| Crystal | Space group | Theory | DOS within ~0.2 eV of E$_{F}$ [states/eV per atom] |
|---|---|---|---|
| tetragonal Ta$_{3}$NbCr$_{2}$ | P4/mmm | HISS | 0.698 |
| MgNb2Si2 | P4/mbm | HISS+SOC | 0.393 |